Simulation summary

1. zinc-blende GaP [F-43m], Mg on Ga's site next to Zn on Ga's site, charge -1, spin 1/2, about Cs symmetry, nucleus: P with 4 Ga at 2.35 to 2.37 Å, 3.73 Å from the atom with the most spin, mean of 2 alike: PBEsol on HSE06 geometries (remark: probably depends on the cell's size) Voronoi spin population of the atom 0.025 electrons
2. 4H-SiC [P63mc], interstitial Mo, 4H polytype, charge +1, spin 1/2, about C3v symmetry, nucleus: Si with 4 C at 1.86 to 1.89 Å, 4.91 Å from the atom with the most spin, mean of 3 alike: PBEsol on HSE06 geometries Voronoi spin population of the atom 0.003 electrons
3. baddeleyite-type HfO$_2$, pair made of tin replacing hafnium and niobium replacing hafnium, charge -2, spin 1/2, about C1 symmetry, nucleus: Hf with 7 O at 2.05 to 2.23 Å, 3.39 Å from the atom with the most spin: PBEsol on HSE06 geometries Voronoi spin population of the atom 0.009 electrons
4. BN [F$\bar{4}$3m], pair made of silicon replacing boron and carbon replacing boron, charge +1, spin 1/2, about Cs symmetry, nucleus: Si with 4 N at 1.63 to 1.69 Å, part of the defect, 2.84 Å from the atom with the most spin: hybrid DFT (HSE06) (remark: this charge is never the stable one) Voronoi spin population of the atom 0.005 electrons, atomic s spin population ρ$_s$ (PAW sphere) -0.001 electrons, atomic d spin population ρ$_d$ (PAW sphere) 0.004 electrons
5. diamond cubic Si, pair made of an interstitial cobalt atom and a substitutional tin atom, charge +1, spin 1, about C2v symmetry, nucleus: Si with 4 Si at 2.36 to 2.39 Å and 1 Co at 2.70 Å, 2.7 Å from the atom with the most spin: DD-PBE0 on HSE06 geometries Voronoi spin population of the atom -0.004 electrons
6. zircon-type ZrSiO$_4$, pair made of a silicon monovacancy and phosphorus replacing silicon, charge 0, spin 1/2, about Cs symmetry, nucleus: P with 4 O at 1.53 to 1.55 Å, part of the defect, 3.4 Å from the atom with the most spin: PBEsol on HSE06 geometries Voronoi spin population of the atom 0.000 electrons
7. monoclinic ZrO$_2$ [P2$_1$/c], pair made of hafnium replacing zirconium and gallium replacing zirconium, charge 0, spin 1/2, about C1 symmetry, nucleus: Hf with 7 O at 2.04 to 2.27 Å, part of the defect, 5.76 Å from the atom with the most spin: r²SCAN on HSE06 geometries (remark: a lower, rearranged state exists) Voronoi spin population of the atom 0.000 electrons
8. α-quartz SiO$_2$ [P3$_2$21], pair made of tin replacing silicon and aluminum replacing silicon, charge +1, spin 1, about C1 symmetry, nucleus: Sn with 4 O at 1.87 to 2.05 Å, part of the defect, 2.05 Å from the atom with the most spin: hybrid DFT (HSE06) (remark: HSE06, which gave the structure, may spread the hole too far) Voronoi spin population of the atom -0.007 electrons, atomic s spin population ρ$_s$ (PAW sphere) -0.004 electrons, PAW-sphere p spin population of the atom -0.010 electrons, f-orbital spin population in the atom's PAW sphere 0.004 electrons